Computed values

Task: estimate the harmonic transition-state theory on RPBE//rev-vdW-DF2 result for the reaction Ru(hfac)2(CO)2* → Ru(hfac)2(CO)* + CO* on Ru(0001) precovered with 5.0 H per nm² (1.59 nm² cell, hfac: hexafluoroacetylacetonate) (remark: the search may have missed a lower arrangement of the layer; may be too fast, as any rise to the separated fragments isn't counted; the reactant is unbound in this method, so this means little).
Answer: log10 of the forward rate constant in s⁻¹ at 200 °C 13.0, log10 of the forward rate constant in s⁻¹ at 300 °C 13.1 and log10 of the forward rate constant in s⁻¹ at 400 °C 13.1

Q: What does r2SCAN+rVV10 give for the band of the antisymmetric Pt-C stretch of CH3 bonded to Pt (one mode per cell) at the reacting site after the step Pt(MeCp)Me3 → C9H15Pt* + H* (Pt(MeCp)Me3 dissociates at a C-H bond of the ring's methyl) on (2×2)-O/Ir(111), 0.25 ML in fcc hollow sites (in-plane cell area of 1.0 nm²) (remark: not checked against measurements; the product may have lower forms)?
A: The surface-normal component of the infrared intensity per cell is 0.3 km/mol.